Relaxed structures from a DFT study of S on As's site next to interstitial H in GaAs (F-43m)

They can include metastable forms and reference structures, such as a clean host or a free molecule. Learned potentials proposed many of the starting structures, and made any amorphous part.

A periodic cell (As107Ga108HS), relaxed in HSE06:
217
Lattice="0 0 -17.0037 17.0042 0 0 0 -17.0043 0" pbc="T T T"
Ga 14.155 -14.155 -16.992
Ga 11.321 -5.684 -17.001
Ga 2.849 -2.849 -16.993
Ga 14.162 -2.843 -16.992
Ga 2.827 -14.176 -16.94
As 7.088 -15.586 -15.585
As 12.746 -15.591 -15.59
As 9.919 -12.752 -15.586
As 15.617 -12.773 -15.586
As 4.256 -12.748 -15.566
As 1.418 -9.916 -15.586
As 7.079 -9.925 -15.584
As 12.763 -9.932 -15.585
As 4.252 -7.084 -15.586
As 9.907 -7.097 -15.583
As 15.585 -7.088 -15.583
As 1.413 -4.258 -15.591
As 12.73 -4.274 -15.589
As 7.072 -4.24 -15.585
As 4.229 -1.386 -15.586
As 9.916 -1.419 -15.583
S 1.468 -15.537 -15.536
As 15.545 -1.458 -15.503
Ga 14.155 -16.993 -14.154
Ga 2.827 -16.94 -14.177
Ga 0.064 -14.176 -14.177
Ga 5.685 -14.164 -14.162
Ga 11.337 -14.172 -14.172
Ga 14.189 -11.35 -14.165
Ga 2.841 -11.32 -14.163
Ga 8.506 -11.334 -14.169
Ga 0 -8.5 -14.169
Ga 5.67 -8.499 -14.169
Ga 11.342 -8.508 -14.17
Ga 2.832 -5.668 -14.172
Ga 8.497 -5.663 -14.17
Ga 14.163 -5.668 -14.173
Ga 0.011 -2.849 -14.155
Ga 5.654 -2.816 -14.165
Ga 11.336 -2.842 -14.172
Ga 8.504 0 -14.168
As 9.92 -15.587 -12.752
As 15.619 -15.587 -12.774
As 12.757 -12.756 -12.756
As 9.922 -9.919 -12.752
As 15.59 -9.919 -12.752
As 1.418 -7.084 -12.752
As 7.085 -7.082 -12.752
As 12.754 -7.088 -12.752
As 9.916 -4.251 -12.752
As 4.248 -4.247 -12.756
As 1.418 -1.386 -12.775
As 7.085 -1.414 -12.752
As 4.257 -15.568 -12.747
As 1.438 -12.748 -12.748
As 7.093 -12.747 -12.747
As 4.257 -9.911 -12.747
As 15.587 -4.259 -12.747
As 12.745 -1.417 -12.747
Ga 2.841 -14.164 -11.319
Ga 8.506 -14.17 -11.334
Ga 14.189 -14.166 -11.35
Ga -0.001 -11.339 -11.338
Ga 5.672 -11.333 -11.332
Ga 11.339 -11.337 -11.336
Ga 2.835 -8.499 -11.334
Ga 8.504 -8.501 -11.335
Ga 14.169 -8.504 -11.335
Ga -0.002 -5.672 -11.333
Ga 5.668 -5.665 -11.336
Ga 11.335 -5.67 -11.338
Ga 2.839 -2.816 -11.35
Ga 8.501 -2.836 -11.335
Ga 14.17 -2.835 -11.337
Ga 0.001 0 -11.33
Ga 5.667 -0.002 -11.337
Ga 11.333 -0.002 -11.332
As 1.419 -15.586 -9.916
As 7.08 -15.585 -9.924
As 12.764 -15.586 -9.932
As 9.922 -12.753 -9.919
As 15.59 -12.752 -9.919
As 4.257 -12.747 -9.911
As 1.42 -9.925 -9.925
As 7.088 -9.917 -9.917
As 12.753 -9.919 -9.919
As 4.252 -7.082 -9.919
As 9.92 -7.085 -9.918
As 15.587 -7.089 -9.919
As 7.085 -4.251 -9.919
As 12.752 -4.253 -9.922
As 1.419 -4.24 -9.932
As 4.252 -1.414 -9.919
As 9.915 -1.417 -9.918
As 15.587 -1.417 -9.919
Ga 0 -14.169 -8.5
Ga 5.671 -14.17 -8.498
Ga 11.342 -14.172 -8.507
Ga 2.835 -11.334 -8.498
Ga 8.504 -11.337 -8.5
Ga 14.169 -11.337 -8.503
Ga 0.001 -8.51 -8.509
Ga 5.669 -8.501 -8.5
Ga 11.337 -8.502 -8.501
Ga 2.834 -5.663 -8.507
Ga 8.503 -5.668 -8.501
Ga 14.169 -5.67 -8.504
Ga 0.002 -2.836 -8.503
Ga 5.669 -2.835 -8.503
Ga 11.335 -2.836 -8.504
Ga 2.836 0 -8.5
Ga 8.496 0 -8.508
Ga 14.169 0.001 -8.502
As 4.252 -15.587 -7.084
As 9.908 -15.585 -7.096
As 15.585 -15.584 -7.088
As 1.418 -12.752 -7.085
As 7.085 -12.753 -7.082
As 12.754 -12.753 -7.088
As 4.252 -9.919 -7.082
As 9.92 -9.919 -7.084
As 15.587 -9.919 -7.089
As 1.42 -7.097 -7.097
As 7.086 -7.085 -7.085
As 12.752 -7.084 -7.084
As 4.252 -4.251 -7.088
As 9.92 -4.252 -7.084
As 15.587 -4.255 -7.09
As 1.421 -1.419 -7.088
As 7.086 -1.417 -7.089
As 12.749 -1.417 -7.09
Ga 2.832 -14.172 -5.668
Ga 8.497 -14.172 -5.662
Ga 14.163 -14.174 -5.667
Ga -0.001 -11.333 -5.672
Ga 5.668 -11.337 -5.665
Ga 11.335 -11.339 -5.669
Ga 2.834 -8.508 -5.662
Ga 8.503 -8.502 -5.668
Ga 14.169 -8.505 -5.669
Ga 0.003 -5.684 -5.683
Ga 5.666 -5.67 -5.669
Ga 11.341 -5.664 -5.664
Ga 2.832 -2.842 -5.668
Ga 8.5 -2.836 -5.669
Ga 14.174 -2.831 -5.672
Ga 5.672 -0.002 -5.671
Ga 11.322 0.002 -5.682
Ga 16.997 -0.009 -5.678
As 1.414 -15.591 -4.258
As 12.732 -15.591 -4.272
As 9.916 -12.753 -4.25
As 15.587 -12.748 -4.259
As 7.085 -9.919 -4.251
As 12.752 -9.922 -4.252
As 4.252 -7.088 -4.25
As 9.92 -7.084 -4.252
As 15.587 -7.09 -4.256
As 1.415 -4.274 -4.274
As 7.082 -4.253 -4.252
As 4.257 -1.417 -4.259
As 9.914 -1.417 -4.255
As 15.589 -1.416 -4.263
As 7.072 -15.586 -4.24
As 4.248 -12.756 -4.248
As 1.418 -9.932 -4.241
As 12.757 -4.248 -4.248
Ga 2.85 -16.993 -2.849
Ga 14.165 -16.993 -2.839
Ga 0.012 -14.155 -2.85
Ga 5.654 -14.166 -2.815
Ga 11.337 -14.174 -2.842
Ga 2.839 -11.35 -2.815
Ga 8.501 -11.337 -2.835
Ga 14.17 -11.338 -2.834
Ga 0.001 -8.503 -2.836
Ga 5.669 -8.504 -2.835
Ga 11.335 -8.505 -2.835
Ga 2.832 -5.668 -2.842
Ga 8.5 -5.67 -2.835
Ga 14.174 -5.673 -2.83
Ga 0.012 -2.842 -2.842
Ga 5.667 -2.835 -2.834
Ga 11.332 -2.831 -2.83
Ga 8.502 0.001 -2.835
As 15.548 -15.502 -1.456
As 1.5 -1.458 -1.459
As 4.23 -15.587 -1.386
As 9.916 -15.584 -1.419
As 1.418 -12.774 -1.387
As 7.085 -12.752 -1.414
As 12.745 -12.748 -1.418
As 4.252 -9.919 -1.414
As 9.915 -9.919 -1.417
As 15.587 -9.919 -1.418
As 1.42 -7.088 -1.419
As 7.086 -7.089 -1.417
As 12.749 -7.09 -1.417
As 4.257 -4.259 -1.417
As 9.914 -4.255 -1.417
As 15.588 -4.262 -1.417
As 7.085 -1.417 -1.417
As 12.742 -1.416 -1.416
H 15.559 -1.448 -1.445
Ga 16.491 -0.513 -0.513
Ga 8.504 -14.169 0
Ga 0 -11.33 0
Ga 5.666 -11.339 -0.002
Ga 11.332 -11.333 -0.002
Ga 2.835 -8.5 0
Ga 8.495 -8.51 0.001
Ga 14.169 -8.503 0.001
Ga 5.671 -5.672 -0.002
Ga 16.996 -5.678 -0.009
Ga 8.501 -2.836 0.002
Ga 5.674 0 0.001
Ga 11.326 -0.009 -0.007

A periodic cell (As107Ga108HS, charge +1, net moment 1 μB), relaxed in HSE06:
217
Lattice="0 0 -17.0037 17.0042 0 0 0 -17.0043 0" pbc="T T T"
Ga 0.005 -17 -17.001
Ga 11.339 -16.992 -16.995
Ga 14.174 -14.165 -17
Ga 8.508 -8.497 -16.987
Ga 14.205 -8.509 -16.969
Ga 0.013 -5.666 -16.995
Ga 11.349 -5.657 -16.964
Ga 2.84 -2.832 -17.001
Ga 8.498 -2.801 -16.97
Ga 14.179 -2.826 -16.995
As 1.419 -15.585 -15.586
As 7.086 -15.588 -15.59
As 12.757 -15.579 -15.583
As 4.251 -12.753 -15.592
As 9.92 -12.745 -15.595
As 15.589 -12.75 -15.586
As 1.417 -9.918 -15.59
As 7.085 -9.919 -15.588
As 12.753 -9.918 -15.586
As 4.26 -7.085 -15.596
As 9.922 -7.082 -15.576
As 15.604 -7.077 -15.57
As 7.087 -4.251 -15.587
As 1.425 -4.247 -15.583
As 12.767 -4.238 -15.568
As 4.254 -1.416 -15.586
As 9.928 -1.4 -15.57
As 15.593 -1.411 -15.581
Ga 8.5 -16.999 -14.164
Ga 14.173 -17 -14.165
Ga 0 -14.171 -14.17
Ga 5.665 -14.174 -14.176
Ga 11.337 -14.164 -14.171
Ga 2.831 -11.34 -14.176
Ga 8.502 -11.338 -14.172
Ga 14.17 -11.338 -14.168
Ga 0.007 -8.505 -14.163
Ga 5.666 -8.503 -14.171
Ga 11.341 -8.504 -14.163
Ga 2.841 -5.668 -14.171
Ga 8.5 -5.664 -14.164
Ga 14.179 -5.666 -14.157
Ga 0.004 -2.832 -14.165
Ga 5.667 -2.835 -14.169
Ga 11.339 -2.826 -14.157
Ga 2.834 0 -14.17
As 4.25 -15.589 -12.755
As 9.923 -15.59 -12.757
As 15.588 -15.585 -12.751
As 1.415 -12.753 -12.755
As 7.083 -12.759 -12.762
As 12.753 -12.751 -12.752
As 4.245 -9.921 -12.762
As 9.918 -9.922 -12.755
As 15.584 -9.918 -12.753
As 1.414 -7.081 -12.756
As 7.082 -7.085 -12.755
As 12.755 -7.085 -12.751
As 4.253 -4.251 -12.752
As 9.919 -4.249 -12.751
As 1.419 -1.416 -12.751
As 7.086 -1.42 -12.754
As 15.591 -4.247 -12.745
As 12.757 -1.413 -12.745
Ga 8.496 -14.185 -11.351
Ga 5.657 -11.347 -11.351
Ga 2.82 -8.509 -11.35
Ga 2.829 -14.175 -11.34
Ga 14.169 -14.171 -11.336
Ga 11.335 -11.337 -11.337
Ga 16.998 -11.34 -11.339
Ga 8.494 -8.511 -11.345
Ga 14.17 -8.503 -11.334
Ga -0.001 -5.668 -11.329
Ga 5.668 -5.67 -11.338
Ga 11.338 -5.667 -11.34
Ga 2.834 -2.836 -11.336
Ga 8.502 -2.834 -11.335
Ga 14.173 -2.832 -11.33
Ga 0 0 -11.336
Ga 5.665 -0.007 -11.34
Ga 11.337 -0.001 -11.329
As 1.415 -15.589 -9.92
As 7.082 -15.596 -9.926
As 12.753 -15.586 -9.917
As 4.245 -12.759 -9.925
As 9.92 -12.777 -9.943
As 15.582 -12.753 -9.919
As 1.408 -9.921 -9.925
As 7.073 -9.931 -9.937
As 12.751 -9.918 -9.916
As 4.227 -7.083 -9.943
As 9.914 -7.089 -9.932
As 15.578 -7.085 -9.91
As 1.417 -4.251 -9.917
As 7.086 -4.252 -9.917
As 12.75 -4.254 -9.916
As 4.25 -1.421 -9.92
As 9.919 -1.425 -9.911
As 15.588 -1.416 -9.916
Ga 8.479 -11.385 -8.55
Ga 5.657 -14.186 -8.513
Ga 11.335 -14.172 -8.502
Ga 16.998 -14.174 -8.505
Ga 2.819 -11.347 -8.513
Ga 14.168 -11.336 -8.501
Ga -0.002 -8.503 -8.504
Ga 5.62 -8.525 -8.55
Ga 11.315 -8.507 -8.516
Ga 2.832 -5.669 -8.502
Ga 8.497 -5.688 -8.516
Ga 14.16 -5.666 -8.493
Ga 0 -2.835 -8.503
Ga 5.668 -2.836 -8.502
Ga 11.338 -2.843 -8.494
Ga 2.83 -0.007 -8.505
Ga 8.502 -0.001 -8.504
Ga 14.169 0 -8.503
As 4.244 -15.596 -7.088
As 9.918 -15.589 -7.088
As 15.584 -15.588 -7.084
As 1.408 -12.759 -7.087
As 7.073 -12.771 -7.097
As 12.751 -12.751 -7.083
As 9.91 -9.979 -7.146
As 4.233 -9.931 -7.097
As 15.586 -9.919 -7.085
As 1.415 -7.085 -7.088
As 7.025 -7.093 -7.145
As 12.733 -7.103 -7.067
As 4.253 -4.252 -7.084
As 9.9 -4.269 -7.068
As 15.587 -4.251 -7.083
As 1.415 -1.42 -7.084
As 7.084 -1.417 -7.086
As 12.753 -1.417 -7.083
Ga 8.309 -8.697 -5.861
Ga 0.006 -16.999 -5.67
Ga 11.34 -16.998 -5.67
Ga 2.819 -14.185 -5.674
Ga 8.494 -14.179 -5.676
Ga 14.17 -14.169 -5.668
Ga 5.62 -11.385 -5.691
Ga 11.316 -11.35 -5.673
Ga 17.003 -11.338 -5.668
Ga 2.825 -8.511 -5.676
Ga 14.187 -8.497 -5.663
Ga 0.006 -5.664 -5.67
Ga 5.654 -5.688 -5.673
Ga 11.448 -5.555 -5.681
Ga 2.835 -2.834 -5.668
Ga 8.506 -2.817 -5.664
Ga 14.204 -2.8 -5.672
Ga 5.666 -0.001 -5.668
H 9.321 -7.692 -4.849
As 7.082 -15.589 -4.252
As 12.755 -15.585 -4.251
As 9.915 -12.766 -4.255
As 15.579 -12.745 -4.25
As 7.025 -9.979 -4.26
As 1.415 -9.922 -4.252
As 12.735 -9.902 -4.269
As 4.238 -7.089 -4.256
As 7.102 -4.269 -4.27
As 1.419 -4.249 -4.251
As 4.259 -1.425 -4.251
As 1.413 -15.59 -4.247
As 4.227 -12.777 -4.25
As 15.598 -7.082 -4.248
As 12.81 -4.195 -4.214
As 9.922 -1.407 -4.248
As 15.604 -1.4 -4.243
S 10.248 -6.756 -3.922
Ga 8.498 -11.35 -2.854
Ga 5.654 -8.507 -2.855
Ga 8.5 -16.998 -2.83
Ga 14.179 -16.992 -2.831
Ga -0.001 -14.164 -2.833
Ga 5.668 -14.172 -2.835
Ga 11.338 -14.174 -2.832
Ga 2.833 -11.337 -2.835
Ga 14.161 -11.328 -2.831
Ga 0.007 -8.504 -2.83
Ga 2.83 -5.667 -2.833
Ga 14.21 -5.657 -2.821
Ga 0.012 -2.826 -2.831
Ga 5.676 -2.843 -2.832
Ga 11.348 -2.794 -2.822
Ga 2.841 -0.001 -2.833
Ga 11.448 -8.515 -2.722
Ga 8.489 -5.555 -2.723
As 4.253 -15.586 -1.417
As 9.919 -15.585 -1.415
As 15.591 -15.579 -1.413
As 1.418 -12.751 -1.417
As 7.087 -12.751 -1.419
As 12.75 -12.751 -1.42
As 4.254 -9.918 -1.419
As 9.901 -9.902 -1.436
As 15.588 -9.918 -1.417
As 1.419 -7.085 -1.415
As 7.103 -7.103 -1.437
As 12.811 -7.05 -1.36
As 4.254 -4.254 -1.42
As 9.956 -4.195 -1.361
As 15.606 -4.238 -1.404
As 1.425 -1.413 -1.413
As 7.087 -1.417 -1.418
As 12.767 -1.398 -1.403
Ga 2.834 -14.171 -0.002
Ga 8.502 -14.169 0
Ga 0.002 -11.338 0
Ga 5.669 -11.336 -0.002
Ga 11.339 -11.328 -0.009
Ga 2.836 -8.503 0
Ga 5.677 -5.666 -0.01
Ga 5.667 0 -0.001

A periodic cell (As107Ga108HS, charge +2), relaxed in HSE06:
217
Lattice="0 0 -17.0037 17.0042 0 0 0 -17.0043 0" pbc="T T T"
Ga 16.974 -16.974 -16.98
Ga 2.835 -14.164 -17.001
Ga 8.501 -14.17 -17.001
Ga 14.155 -14.161 -17
Ga 0.001 -11.337 -16.999
Ga 5.67 -11.339 -17.001
Ga 11.328 -11.34 -16.999
Ga 2.847 -8.513 -16.996
Ga 8.495 -8.509 -17
Ga 14.164 -8.525 -16.995
Ga 5.679 -5.678 -16.994
Ga 11.313 -5.677 -16.995
Ga 8.501 -2.833 -17
Ga 5.675 -0.002 -17.001
Ga 0.056 -5.75 -16.922
Ga 14.091 -2.802 -16.906
As 1.419 -15.584 -15.584
As 7.085 -15.588 -15.586
As 12.754 -15.587 -15.586
As 4.251 -12.754 -15.585
As 9.916 -12.756 -15.584
As 15.587 -12.757 -15.59
As 1.418 -9.921 -15.585
As 7.082 -9.923 -15.584
As 12.746 -9.929 -15.579
As 4.254 -7.088 -15.585
As 9.908 -7.093 -15.579
As 15.572 -7.117 -15.555
As 7.086 -4.25 -15.585
As 1.422 -4.247 -15.575
As 4.243 -1.416 -15.595
As 9.924 -1.417 -15.592
As 15.589 -1.416 -15.571
As 12.711 -4.27 -15.545
Ga 14.164 -16.996 -14.158
Ga 5.67 -14.17 -14.169
Ga 11.331 -14.169 -14.165
Ga 17.003 -14.166 -14.166
Ga 2.837 -11.337 -14.167
Ga 8.5 -11.338 -14.167
Ga 14.167 -11.344 -14.166
Ga 5.669 -8.508 -14.164
Ga 11.331 -8.508 -14.164
Ga 2.847 -5.676 -14.159
Ga 8.495 -5.672 -14.163
Ga 0.001 -2.838 -14.153
Ga 5.668 -2.835 -14.171
Ga 2.834 -0.002 -14.167
Ga 8.504 0.002 -14.171
Ga 0.005 -8.526 -14.146
Ga 14.165 -5.677 -14.147
Ga 11.309 -2.83 -14.143
As 4.251 -15.588 -12.756
As 9.918 -15.589 -12.752
As 15.587 -15.584 -12.752
As 1.417 -12.753 -12.753
As 7.084 -12.754 -12.752
As 12.75 -12.756 -12.75
As 4.25 -9.921 -12.751
As 1.418 -7.087 -12.751
As 4.255 -4.25 -12.75
As 1.419 -1.417 -12.751
As 7.085 -1.416 -12.755
As 12.749 -1.416 -12.751
As 9.916 -9.922 -12.75
As 15.582 -9.932 -12.74
As 7.082 -7.088 -12.749
As 12.746 -7.093 -12.743
As 9.905 -4.255 -12.741
As 15.585 -4.254 -12.748
Ga 0.003 -16.999 -11.342
Ga 5.669 -17.001 -11.339
Ga 2.839 -14.166 -11.34
Ga 8.502 -14.169 -11.337
Ga 14.169 -14.169 -11.336
Ga 0.003 -11.343 -11.329
Ga 5.67 -11.336 -11.336
Ga 11.334 -11.338 -11.335
Ga 2.837 -8.505 -11.335
Ga 8.5 -8.505 -11.334
Ga 14.167 -8.506 -11.328
Ga 0.001 -5.673 -11.335
Ga 5.67 -5.671 -11.333
Ga 11.328 -5.673 -11.332
Ga 2.84 -2.833 -11.338
Ga 8.499 -2.833 -11.329
Ga 14.165 -2.835 -11.34
Ga 11.333 0.001 -11.336
As 1.418 -15.584 -9.925
As 7.086 -15.587 -9.921
As 12.749 -15.584 -9.922
As 4.252 -12.751 -9.921
As 9.917 -12.753 -9.919
As 15.584 -12.757 -9.915
As 1.417 -9.919 -9.919
As 7.084 -9.92 -9.918
As 12.75 -9.922 -9.916
As 4.251 -7.087 -9.919
As 9.916 -7.088 -9.916
As 15.587 -7.082 -9.915
As 1.422 -4.253 -9.925
As 7.088 -4.253 -9.92
As 12.75 -4.249 -9.923
As 4.25 -1.415 -9.92
As 9.925 -1.415 -9.914
As 15.587 -1.414 -9.931
Ga 2.842 -16.987 -8.512
Ga 8.503 -17.002 -8.506
Ga 0.013 -14.162 -8.51
Ga 5.673 -14.164 -8.508
Ga 11.334 -14.168 -8.504
Ga 2.839 -11.332 -8.506
Ga 8.502 -11.335 -8.503
Ga 14.169 -11.337 -8.503
Ga 5.67 -8.503 -8.502
Ga 11.331 -8.507 -8.503
Ga 17.003 -8.506 -8.506
Ga 2.834 -5.671 -8.508
Ga 8.501 -5.671 -8.502
Ga 14.155 -5.672 -8.511
Ga 0.006 -2.826 -8.533
Ga 5.682 -2.827 -8.515
Ga 11.338 -2.842 -8.5
Ga 14.17 0 -8.525
As 4.256 -15.584 -7.089
As 9.918 -15.584 -7.089
As 15.564 -15.574 -7.098
As 7.086 -12.751 -7.086
As 12.749 -12.751 -7.088
As 1.418 -12.747 -7.088
As 4.251 -9.916 -7.085
As 9.918 -9.92 -7.084
As 15.587 -9.92 -7.089
As 1.419 -7.088 -7.088
As 7.085 -7.086 -7.084
As 12.754 -7.086 -7.086
As 4.275 -4.261 -7.109
As 9.919 -4.249 -7.085
As 15.601 -4.24 -7.101
As 1.419 -1.426 -7.093
As 7.09 -1.415 -7.09
As 12.76 -1.396 -7.078
Ga 5.683 -16.994 -5.679
Ga 0.048 -16.931 -5.741
Ga 2.842 -14.16 -5.685
Ga 8.503 -14.166 -5.671
Ga 14.17 -14.147 -5.668
Ga 0.003 -11.33 -5.674
Ga 5.669 -11.333 -5.671
Ga 11.333 -11.336 -5.669
Ga 2.834 -8.505 -5.666
Ga 8.504 -8.501 -5.67
Ga 14.164 -8.514 -5.677
Ga 5.675 -5.671 -5.666
Ga 11.337 -5.668 -5.68
Ga 16.974 -5.692 -5.698
Ga 14.141 -2.874 -5.717
Ga 2.897 -2.819 -5.715
Ga 8.499 -2.835 -5.673
Ga 11.316 0 -5.668
As 7.09 -15.583 -4.253
As 12.76 -15.594 -4.272
As 4.25 -12.753 -4.253
As 9.925 -12.758 -4.253
As 15.587 -12.741 -4.254
As 1.419 -9.921 -4.251
As 7.085 -9.917 -4.252
As 12.749 -9.921 -4.252
As 4.243 -7.077 -4.252
As 9.924 -7.08 -4.251
As 15.589 -7.1 -4.252
As 1.456 -4.272 -4.329
As 7.089 -4.252 -4.253
As 4.269 -1.411 -4.257
As 9.911 -1.416 -4.252
S 15.603 -1.37 -4.298
As 1.419 -15.579 -4.242
As 12.759 -4.239 -4.234
Ga 0.326 -2.512 -3.156
Ga 14.091 -5.766 -2.866
Ga 2.896 -16.957 -2.849
Ga 8.499 -16.999 -2.833
Ga 14.141 -16.955 -2.794
Ga 5.681 -14.157 -2.841
Ga 11.338 -14.172 -2.826
Ga 0.006 -14.14 -2.842
Ga 2.84 -11.334 -2.835
Ga 8.499 -11.343 -2.835
Ga 14.165 -11.332 -2.833
Ga 0.001 -8.519 -2.83
Ga 5.668 -8.501 -2.833
Ga 11.309 -8.529 -2.838
Ga 2.851 -5.666 -2.804
Ga 8.501 -5.672 -2.835
Ga 5.687 -2.83 -2.839
Ga 11.31 -2.835 -2.833
H 16.196 -3.553 -2.118
As 4.275 -15.564 -1.408
As 9.919 -15.588 -1.419
As 15.601 -15.571 -1.428
As 7.088 -12.753 -1.415
As 1.422 -12.747 -1.415
As 12.75 -12.749 -1.419
As 4.255 -9.922 -1.418
As 9.905 -9.932 -1.413
As 15.585 -9.924 -1.414
As 1.422 -7.097 -1.421
As 7.086 -7.087 -1.418
As 12.711 -7.128 -1.398
As 9.913 -4.255 -1.414
As 4.271 -4.248 -1.42
As 7.089 -1.415 -1.416
As 12.759 -1.434 -1.43
As 1.456 -1.339 -1.396
As 15.369 -4.47 -1.198
Ga 11.336 -16.992 0
Ga 2.851 -2.864 -0.002
